First-principles data

4H-carborundum (#186), Ta_{i}, 4H polytype, charge -1, atom: C with 4 Si at 1.86 to 2.03 Å and 1 Ta at 2.37 Å, 2.4 Å from the defect; r2SCAN; ground-state partial charge on carbon from Bader analysis -2.58 e; change in C Bader charge relative to the perfect crystal 0.15 e
Ru(0001)-(2×2) with 0.25 ML of O in hcp sites, C atom (bonded to 3 H and C; one of 2 alike) of intact adsorbed Ru(EtCp)2, coverage 0.99 × 10¹⁴ cm⁻²; r2SCAN on r2SCAN+rVV10 geometries (remark: the hole is probably overscreened in this small cell); final-state partial charge on C from Bader analysis, including the charge of the core hole -1.10 e; Bader electrons gained by the adsorbate upon core-hole creation (overestimates the charge transfer) 0.36
amorphous HfO2 with 6.7 OH groups/nm², C atom (bonded to 2 H and 2 C; 0.3 Å above the adsorbate-free surface's top heavy atom) of intact adsorbed BuSH, coverage 0.84 × 10¹⁴ cm⁻²; r2SCAN on r2SCAN+rVV10 geometries (remark: one small patch, and a learned potential made the glass); Bader effective charge of carbon in the ground state 0.07 e; final-state partial charge on C from Bader analysis, including the charge of the core hole -1.07 e; Bader electrons gained by the adsorbate upon core-hole creation (overestimates the charge transfer) 0.10
amorphous Al2O3 with 7.2 OH groups/nm², C atom (bonded to 3 H and N; one of 6 alike) of intact adsorbed SiH(NMe2)3, coverage 0.90 × 10¹⁴ cm⁻²; r2SCAN on r2SCAN+rVV10 geometries (remark: one small patch, and a learned potential made the glass; the surface is metastable, as it has a lower form); Bader effective charge of carbon in the ground state 0.33 e; final-state partial charge on C from Bader analysis, including the charge of the core hole -0.79 e; Bader electrons gained by the adsorbate upon core-hole creation (overestimates the charge transfer) 0.07; highest minus lowest initial-state C 1s core-level shift (CLS) among like atoms 0.35 eV
clean (100) surface of silicon with p(2×2) ordering of buckled dimers, C atom (in C2H5; bonded to 2 H and C, and to Si of the surface) of reacted AlEt3 (split into C4H10Al (on Si) and C2H5 (on Si)), coverage 0.85 × 10¹⁴ cm⁻²; r2SCAN on r2SCAN+rVV10 geometries (remark: other products may be lower); Bader effective charge of carbon in the ground state -0.65 e; final-state partial charge on C from Bader analysis, including the charge of the core hole -1.36 e; Bader electrons gained by the adsorbate upon core-hole creation (overestimates the charge transfer) 0.28
α-cristobalite SiO2(101) with 4.9 Si-CH3 per nm², C atom (in C4F6; bonded to F and 2 C, and to Si of the surface) of reacted hexafluorobutadiene (turned into C5H3F6 (with CH3 from the slab, on Si)), coverage 0.61 per nm²; r2SCAN on r2SCAN+rVV10 geometries (remark: other products may be lower); Bader effective charge of carbon in the ground state 0.03 e; final-state partial charge on C from Bader analysis, including the charge of the core hole -0.62 e; Bader electrons gained by the adsorbate upon core-hole creation (overestimates the charge transfer) 0.35
β-Si3N4 (P63/m), C on N's site next to C on Si's site, charge +3, on the N site with 3 Si at 1.73 to 1.74 Å, atom: C with 2 N at 1.35 to 1.36 Å and 1 C at 1.46 Å, part of the defect; r2SCAN; ground-state partial charge on carbon from Bader analysis 1.19 e
beta-gallia (#12), C_{O}, charge 0, on the O site with 3 Ga at 1.84 to 1.94 Å, atom: C with 1 O at 1.62 Å and 3 Ga at 1.94 to 1.97 Å, part of the defect; r2SCAN; ground-state partial charge on carbon from Bader analysis -0.79 e
clean Mo(110), C atom (in CH3; bonded to 3 H, and to 3 Mo of the surface; one of 3 alike) of the adsorbed product of the step AlMe* → Al* + Me* (earlier: AlMe3 monomer dissociates at its bond to Me, then the fragment gives Me to the face), coverage 0.89 × 10¹⁴ cm⁻²; r2SCAN on r2SCAN+rVV10 geometries (remark: the product may have lower forms); Bader effective charge of carbon in the ground state -0.58 e; final-state partial charge on C from Bader analysis, including the charge of the core hole -1.29 e; Bader electrons gained by the adsorbate upon core-hole creation (overestimates the charge transfer) 0.63; highest minus lowest initial-state C 1s core-level shift (CLS) among like atoms 0.08 eV
bare, unpassivated (001) surface of the C54 polymorph of TiSi2, C atom (bonded to 3 H and C; 3.4 Å above the adsorbate-free surface's top heavy atom) of intact adsorbed AlEt3, coverage 0.64 × 10¹⁴ cm⁻²; r2SCAN on r2SCAN+rVV10 geometries (remark: the thin slab distorts; the surface is metastable, as it has a lower form); Bader effective charge of carbon in the ground state 0.03 e; final-state partial charge on C from Bader analysis, including the charge of the core hole -1.10 e; Bader electrons gained by the adsorbate upon core-hole creation (overestimates the charge transfer) 0.37
bare a-InGaZnO4, C atom (in C2H6Ga; bonded to 3 H and Ga; C-Ga 1.96 Å) of reacted GaMe3 (split into C2H6Ga (on O) and CH3 (on Ga)), coverage 0.86 × 10¹⁴ cm⁻²; r2SCAN on r2SCAN+rVV10 geometries (remark: one small patch, and a learned potential made the glass; other products may be lower); Bader effective charge of carbon in the ground state -0.46 e; final-state partial charge on C from Bader analysis, including the charge of the core hole -1.24 e; Bader electrons gained by the adsorbate upon core-hole creation (overestimates the charge transfer) 0.16
hydroxylated monoclinic ZrO2 (-111) facet with 4.5 μ-OH groups per nm², C atom (in C7H12HfNO; bonded to 3 H and N; one of 2 alike) of the adsorbed product of the step O-Hf(C5H5)(NMe2)2* + H2O → O-Hf(C5H5)(NMe2)(OH)* + HNMe2 (earlier: HfCp(NMe2)3 binds at O-H and loses NMe2 as HNMe2), coverage 0.75 × 10¹⁴ cm⁻²; r2SCAN on r2SCAN+rVV10 geometries (remark: the product may have lower forms); Bader effective charge of carbon in the ground state 0.33 e; final-state partial charge on C from Bader analysis, including the charge of the core hole -0.78 e; Bader electrons gained by the adsorbate upon core-hole creation (overestimates the charge transfer) 0.15
bare TiN(100), C atom (in C9H17HfN2; bonded to 3 H and N; one of 4 alike) of the adsorbed product of the step HfCp(NMe2)3 → Hf(C5H5)(NMe2)2* + NMe2*, coverage 0.86 per nm²; r2SCAN on r2SCAN+rVV10 geometries (remark: the program warned about the relaxation's electronic state; the product may have lower forms); Bader effective charge of carbon in the ground state 0.32 e; highest minus lowest initial-state C 1s core-level shift (CLS) among like atoms 0.38 eV
clean (110) surface of RuAl, C atom (in C2H5; bonded to 2 H and C, and to 2 Ru of the surface; one of 2 alike) of reacted GaEt3 (split into C2H5Ga (on Al and Ru) and 2 × C2H5 (on Ru)), coverage 1.00 × 10¹⁴ cm⁻²; r2SCAN on r2SCAN+rVV10 geometries (remark: other products may be lower); Bader effective charge of carbon in the ground state -0.39 e; final-state partial charge on C from Bader analysis, including the charge of the core hole -1.17 e; Bader electrons gained by the adsorbate upon core-hole creation (overestimates the charge transfer) 0.80
gaseous 2,2,6,6-tetramethyl-3,5-heptanedione (enol) (Hthd), C atom (bonded to H and 2 C), isolated gas-phase molecule; r2SCAN on r2SCAN+rVV10 geometries; Bader effective charge of carbon in the ground state -0.06 e; final-state partial charge on C from Bader analysis, including the charge of the core hole -1.27 e
clean Co(0001), C atom (bonded to 3 H and N; one of 4 alike) of intact adsorbed SiMe2(NMe2)2, coverage 1.19 × 10¹⁴ cm⁻²; r2SCAN on r2SCAN+rVV10 geometries; Bader effective charge of carbon in the ground state 0.29 e; highest minus lowest initial-state C 1s core-level shift (CLS) among like atoms 0.07 eV